First-principles data

Q: What does GGA-PBE give for La<sub>3</sub>Cs<sub>3</sub>Si<sub>2</sub>Cl<sub>4</sub> [Cc] (remark: doubtful)?
A: The average electron effective mass is 0.84 m0.